Simulation summary

Compound & Symmetry & Method & Bulk modulus B [GPa] \\
\hline
CeZnGe & P6₃/mmc & DFT-PBEsol & 78 \\